{"compound": "second intermediate of Si-Sn bond breaking in the aqueous etching of SiGeSn by HF (modeled with the SiH2(OH)-SnH3 cluster)", "system": "3 further explicit waters, etchant at 1 mol/L, associative path; at this point: adduct", "method": "B3LYP-D4/C-PCM", "distance between the central Si and the leaving Sn [angstrom]": 2.583, "length of the new Si-F bond [angstrom]": 1.702, "angle subtended at the central atom by the added group and the leaving group [degrees]": 98}
{"compound": "gas-phase dissociative electron attachment e⁻ + CuH(dmap) → CuH⁻ + dmap", "system": "dmap: 1-dimethylamino-2-propoxo", "method": "PBE0-D3(BJ)//ωB97X-D3(BJ)", "remark": "not checked against measurements", "0 K thermochemical limit for the reaction [eV]": 2.14}
{"compound": "dissociative attachment process e + HNiPr2 → H + NiPr2⁻ in the gas phase", "system": "parent molecule: diisopropylamine", "method": "r2SCAN-D4//ωB97X-D3(BJ)", "remark": "not checked against measurements", "0 K thermochemical limit for the reaction [eV]": 3.07}
{"compound": "bond-breaking step that turns adsorbed HCHO into adsorbed HCO plus hydrogen adatom on Co/Si-terminated CoSi2(110)", "method": "r2SCAN+rVV10//rev-vdW-DF2", "remark": "the same calculation in rev-vdW-DF2 missed its lab check", "ETS − EIS, with the adsorbed reactant as initial state [eV]": 0.88, "transition-state energy relative to the gas-phase reactant [eV]": -1.30}
{"compound": "amorphous phase of In-Ga-Zn-O with 3:1:2 cation stoichiometry", "system": "O atom (bonded to 1 In, 1 Ga and 1 Zn at 1.89 to 2.07 Å), pristine structure from quench run 2", "method": "r2SCAN with semicore states", "remark": "such values missed their lab check; a learned potential made the glass", "¹⁷O C_Q [MHz]": 4.42}
{"compound": "electron-impact cracking of Si(SiCl3)Cl2 gas to SiCl2⁺ + SiCl3 + 2e⁻", "method": "r2SCAN-D4//ωB97X-D3(BJ)", "remark": "not checked against measurements", "0 K thermochemical limit for the reaction [eV]": 10.99}
{"compound": "interstitial H in amorphous Ga-Zn oxide (Ga:Zn = 2:1)", "system": "168-atom sample no. 5, Fermi level at the conduction band minimum, against ½H2", "method": "DD-PBE0", "remark": "a learned potential made the glass; not checked against measurements; includes a lasting rearrangement of the glass", "lowest formation energy over all sites for a hydroxyl next to two trapped electrons at charge -1 [eV]": -1.17}
{"compound": "single gas-phase pair of neutral Al and Br atoms", "system": "lowest-energy spin-unrestricted solution found", "method": "scalar-relativistic LDA", "remark": "unlike r2SCAN's", "number of unpaired electrons (nα − nβ) at r = 0.45 Å": 2, "number of unpaired electrons (nα − nβ) at r = 0.5 Å": 2}
{"compound": "gaseous Be(OH)", "system": "name: hydroxoberyllium", "method": "ωB97M-V//ωB97X-D3(BJ)", "energy change on structural relaxation of the cation after vertical ionization [eV]": -0.20, "energy change on structural relaxation of the anion after vertical electron attachment [eV]": -0.07}
{"compound": "Y3Au2", "space_group": "P4/mbm, #127", "system": "structure optimized with r2SCAN", "method": "HSE06 + Boltzmann transport with a constant mean free path", "remark": "the same calculation in r2SCAN missed its lab check", "ordinary Hall effect (OHE) coefficient in a weak a-axis magnetic field at 295 K (negative for electrons) [×10⁻¹⁰ m³/C]": -0.381, "ordinary Hall coefficient R0 in the low-field limit (T = 295 K, H ∥ c, negative for electrons) [×10⁻¹⁰ m³/C]": 14.5, "ordinary RH at 295 K (low-field limit, directional average, negative if electron-like) [×10⁻¹⁰ m³/C]": 4.58}
{"compound": "gaseous TiF(NH3)⁺", "system": "triplet, cation of: amminefluorotitanium", "method": "r2SCAN-D4//ωB97X-D3(BJ)", "remark": "the singlet is spin-contaminated, so the true gap is probably about twice this", "singlet–triplet splitting ΔEST (singlet minus triplet, no ZPE) [eV]": 0.16}
{"compound": "pair of identically oriented H-MoTe2 monolayers gliding over each other from AbA BcB to AbA CaC stacking", "system": "-2% in-plane biaxial strain, sites labeled bottom to top, uppercase for anions and lowercase for cations", "method": "rev-vdW-DF2", "remark": "not checked against measurements", "a (fixed at the monolayer value for the given strain) [angstrom]": 3.452, "change in electrostatic potential difference across the slab (vacuum above minus vacuum below) [mV]": 94.0, "out-of-plane 2D switchable polarisation (magnitude of ΔPz/2) [pC/m]": 0.416, "second-order 2D elastic constant C11 of a single sheet [N/m]": 103.8, "second-order 2D elastic constant C12 of a single sheet [N/m]": 21.6}